{"formula": "CoSi/BeTe(110) Schottky contact", "xc": "r2SCAN with HSE06 band edges", "remark": "this method failed a lab check: a barrier's change between two contacts on one III–V crystal; this method failed a lab check: a barrier's change between two nitrides or other such compounds on Si or Ge", "electron barrier [eV]": 1.70, "hole barrier [eV]": 0.709}
{"formula": "orthorhombic FeAl3Si2(001) on orthorhombic SrSnO3(010)", "xc": "r2SCAN+rVV10 with HSE06 band edges", "remark": "this method failed a lab check: a barrier's change between two metals on one substrate", "electron barrier [eV]": -0.727, "hole barrier [eV]": 4.30}
{"formula": "NbB2/AlSb(001) Schottky contact", "xc": "r2SCAN with HSE06 band edges", "remark": "this method failed a lab check: a barrier's change between two contacts on one III–V crystal; this method failed a lab check: a barrier's change between two nitrides or other such compounds on Si or Ge", "electron barrier [eV]": 0.987, "hole barrier [eV]": 0.584}
{"formula": "cubic TaIr3(111) on rhombohedral Al2O3(0001)", "xc": "r2SCAN+rVV10 with HSE06 band edges", "remark": "this method failed a lab check: a barrier's change between two metals on one substrate", "electron barrier [eV]": 4.08, "hole barrier [eV]": 4.12}
{"formula": "P42/mnm RuO2(110) on I41/amd ZrSiO4(100)", "xc": "r2SCAN+rVV10 with HSE06 band edges", "remark": "this method failed a lab check: a barrier's change between two metals on one substrate", "electron barrier [eV]": 3.50, "hole barrier [eV]": 2.99}
{"formula": "MgCu2-type ScNi2(111) on rhombohedral Ga2O3(0001)", "xc": "r2SCAN+rVV10 with HSE06 band edges", "remark": "this method failed a lab check: a barrier's change between two metals on one substrate", "electron barrier [eV]": 0.491, "hole barrier [eV]": 4.14}
{"formula": "Fd-3m HfW2(100) on Fd-3m Si(100)", "xc": "r2SCAN+rVV10 with HSE06 band edges", "remark": "this method failed a lab check: a barrier's change between two metals on one substrate", "electron barrier [eV]": 0.306, "hole barrier [eV]": 0.810}
{"formula": "fcc Co(100) on tetragonal SnF4(001)", "xc": "r2SCAN+rVV10 with HSE06 band edges", "remark": "this method failed a lab check: a barrier's change between two metals on one substrate", "electron barrier [eV]": 0.0246, "hole barrier [eV]": 5.52}
{"formula": "face-centered cubic Pb(110) on rhombohedral InF3(0001)", "xc": "r2SCAN+rVV10 with HSE06 band edges", "remark": "this method failed a lab check: a barrier's change between two metals on one substrate", "electron barrier [eV]": 0.697, "hole barrier [eV]": 5.74}
{"formula": "full-Heusler Co2FeAl(100) on cubic C(100)", "xc": "r2SCAN+rVV10 with HSE06 band edges", "remark": "this method failed a lab check: a barrier's change between two metals on one substrate", "electron barrier [eV]": 4.17, "hole barrier [eV]": 1.13}
{"formula": "Tb/CdZnTe2(110) Schottky contact", "xc": "r2SCAN with HSE06 band edges", "remark": "this method failed a lab check: a barrier's change between two contacts on one III–V crystal; this method failed a lab check: a barrier's change between two nitrides or other such compounds on Si or Ge; 4f levels left out", "electron barrier [eV]": 0.129, "hole barrier [eV]": 1.35}
{"formula": "Fd-3m TiW(100) [bcc (100)] on Fm-3m CdF2(111), fit 2", "xc": "r2SCAN+rVV10 with HSE06 band edges", "remark": "this method failed a lab check: a barrier's change between two metals on one substrate", "electron barrier [eV]": 0.292, "hole barrier [eV]": 4.93}
{"formula": "Fm-3m TiN(100) on P63mc AlN(10-10)", "xc": "r2SCAN+rVV10 with HSE06 band edges", "remark": "this method failed a lab check: a barrier's change between two metals on one substrate", "electron barrier [eV]": 2.54, "hole barrier [eV]": 3.10}
{"formula": "B1 NdSb(100) on cubic KCl(100), lattice match 2", "xc": "r2SCAN+rVV10 with HSE06 band edges", "remark": "this method failed a lab check: a barrier's change between two metals on one substrate; 4f levels left out", "electron barrier [eV]": 2.36, "hole barrier [eV]": 4.23}
{"formula": "tetragonal WSi2(101) on B3 AlSb(110)", "xc": "r2SCAN+rVV10 with HSE06 band edges", "remark": "this method failed a lab check: a barrier's change between two metals on one substrate", "electron barrier [eV]": 0.635, "hole barrier [eV]": 0.919}
{"formula": "WSi2/ZnS(001) Schottky contact", "xc": "r2SCAN with HSE06 band edges", "remark": "this method failed a lab check: a barrier's change between two contacts on one III–V crystal; this method failed a lab check: a barrier's change between two nitrides or other such compounds on Si or Ge", "electron barrier [eV]": 1.39, "hole barrier [eV]": 1.97}
{"formula": "tetragonal Ti5Si4(100) on cubic BAs(111)A, lattice match 4", "xc": "r2SCAN+rVV10 with HSE06 band edges", "remark": "this method failed a lab check: a barrier's change between two metals on one substrate", "electron barrier [eV]": 1.20, "hole barrier [eV]": 0.553}
{"formula": "tetragonal TiSb2(101) on cubic CaO(100)", "xc": "r2SCAN+rVV10 with HSE06 band edges", "remark": "this method failed a lab check: a barrier's change between two metals on one substrate", "electron barrier [eV]": 1.86, "hole barrier [eV]": 3.45}
{"formula": "Cmcm CrB(111) on Pmc21 AlGaN2(010) [wurtzite (10-10)]", "xc": "r2SCAN+rVV10 with HSE06 band edges", "remark": "this method failed a lab check: a barrier's change between two metals on one substrate", "electron barrier [eV]": 1.81, "hole barrier [eV]": 2.58}
{"formula": "Sr/Si(001) Schottky contact", "xc": "r2SCAN with HSE06 band edges", "electron barrier [eV]": 0.136, "hole barrier [eV]": 0.983}
{"formula": "orthorhombic HfSi(001) on monoclinic HfO2(10-1), lattice match 2", "xc": "r2SCAN+rVV10 with HSE06 band edges", "remark": "this method failed a lab check: a barrier's change between two metals on one substrate", "electron barrier [eV]": 0.970, "hole barrier [eV]": 4.70}
{"formula": "orthorhombic CoB(001) on TiO2(110) (P42/mnm)", "xc": "r2SCAN+rVV10 with HSE06 band edges", "remark": "this method failed a lab check: a barrier's change between two metals on one substrate", "electron barrier [eV]": 0.410, "hole barrier [eV]": 2.96}
{"formula": "orthorhombic ZrPtGe(001) on cubic CaO(100), lattice match 2", "xc": "r2SCAN+rVV10 with HSE06 band edges", "remark": "this method failed a lab check: a barrier's change between two metals on one substrate", "electron barrier [eV]": 1.98, "hole barrier [eV]": 3.33}
{"formula": "cubic TaN(100) on half-Heusler TaRuSb(100)", "xc": "r2SCAN+rVV10 with HSE06 band edges", "remark": "this method failed a lab check: a barrier's change between two metals on one substrate", "electron barrier [eV]": 0.583, "hole barrier [eV]": 0.664}